Computed values

- Cs2TiCl4 (Cmcm): r²SCAN density 3.31 g cm⁻³, energy relative to competing phases 23 meV atom⁻¹, cohesive energy (E_coh) 3.71 eV atom⁻¹
- rhombohedral NaEuS2 (R-3m, no. 166): r2SCAN+rVV10 density 4.25 g cm⁻³, energy relative to competing phases 37 meV atom⁻¹, cohesive energy (E_coh) 4.24 eV atom⁻¹, DOS(EF) 0.62 per eV per atom
- Co9O8Cl2 (P-4m2): r²SCAN density 4.85 g cm⁻³, energy relative to competing phases 90 meV atom⁻¹, cohesive energy (E_coh) 4.65 eV atom⁻¹
- BeSc2(SO4)4 (P-4): r²SCAN density 2.39 g cm⁻³, energy relative to competing phases 17 meV atom⁻¹, cohesive energy (E_coh) 5.17 eV atom⁻¹
- monoclinic Na2Ni3O6 (C2/m, no. 12): r2SCAN+U density 4.63 g cm⁻³, energy relative to competing phases -3 meV atom⁻¹
- triclinic LiLu5Ti2O12 (P-1, no. 2): r2SCANh density 8.53 g cm⁻³, energy relative to competing phases 41 meV atom⁻¹
- hexagonal HfRhSn (P-62m, no. 189): r²SCAN density 11.86 g cm⁻³, energy relative to competing phases 17 meV atom⁻¹, cohesive energy (E_coh) 5.78 eV atom⁻¹, DOS(EF) 0.25 per eV per atom
- Ta2Co3Si (P63/mmc): r²SCAN density 12.55 g cm⁻³, energy relative to competing phases 11 meV atom⁻¹, cohesive energy (E_coh) 6.19 eV atom⁻¹, DOS(EF) 0.91 per eV per atom
- tetragonal CaNiSb (P4/nmm, no. 129): r2SCAN+rVV10 density 5.66 g cm⁻³, energy relative to competing phases 46 meV atom⁻¹, cohesive energy (E_coh) 4.01 eV atom⁻¹, DOS(EF) 0.83 per eV per atom
- TlYbI3 (R-3): r²SCAN density 5.22 g cm⁻³, energy relative to competing phases 22 meV atom⁻¹, cohesive energy (E_coh) 2.91 eV atom⁻¹
- hexagonal CeNiGe (P63/mmc, no. 194): r²SCAN density 7.84 g cm⁻³, energy relative to competing phases -38 meV atom⁻¹, cohesive energy (E_coh) 4.92 eV atom⁻¹
- tetragonal AcFe2P2 (I4/mmm, no. 139): r2SCAN+rVV10 density 7.52 g cm⁻³, energy relative to competing phases 22 meV atom⁻¹, cohesive energy (E_coh) 5.04 eV atom⁻¹, DOS(EF) 0.46 per eV per atom
- RuPI (P213): r²SCAN density 7.53 g cm⁻³, energy relative to competing phases 334 meV atom⁻¹, cohesive energy (E_coh) 3.75 eV atom⁻¹
- CaGdI5 (P1): r²SCAN density 3.39 g cm⁻³, energy relative to competing phases 135 meV atom⁻¹, cohesive energy (E_coh) 3.36 eV atom⁻¹
- hexagonal NbVSe4 (P-6m2, no. 187): r²SCAN density 5.65 g cm⁻³, energy relative to competing phases 23 meV atom⁻¹, cohesive energy (E_coh) 4.45 eV atom⁻¹, DOS(EF) 0.20 per eV per atom
- BAsO4 (I-42m): r2SCAN+rVV10 density 4.20 g cm⁻³, energy relative to competing phases 184 meV atom⁻¹, cohesive energy (E_coh) 5.14 eV atom⁻¹ [lab value: BAsO4 (I-4): density 3.64 g/cm³]
- monoclinic Li4CoTiO6 (C2, no. 5): r2SCAN+U density 3.79 g cm⁻³, energy relative to competing phases 17 meV atom⁻¹
- rhombohedral Cu3Mn3O8 (R-3m, no. 166): r²SCAN density 5.69 g cm⁻³, cohesive energy (E_coh) 4.66 eV atom⁻¹, DOS(EF) 0.41 per eV per atom
- orthorhombic Li2CoSe2 (Ibam, no. 72): r²SCAN density 3.76 g cm⁻³, energy relative to competing phases 65 meV atom⁻¹, cohesive energy (E_coh) 3.50 eV atom⁻¹
- orthorhombic Cs2CaTa2O7 (Imm2, no. 44): r²SCAN density 6.69 g cm⁻³, cohesive energy (E_coh) 6.19 eV atom⁻¹
- CsPbO(CO3) (P-6): r²SCAN density 5.74 g cm⁻³, energy relative to competing phases 65 meV atom⁻¹, cohesive energy (E_coh) 4.70 eV atom⁻¹
- rhombohedral K3U4O12 (R-3m, no. 166): r2SCAN+U density 5.64 g cm⁻³, energy relative to competing phases 751 meV atom⁻¹
- CdIr2Se4 (Fd-3m), no spin: r²SCAN density 8.74 g cm⁻³, cohesive energy (E_coh) 4.11 eV atom⁻¹
- monoclinic CuRhTeSe3 (Pm, no. 6): r²SCAN density 7.09 g cm⁻³, energy relative to competing phases 38 meV atom⁻¹, cohesive energy (E_coh) 3.49 eV atom⁻¹, DOS(EF) 0.27 per eV per atom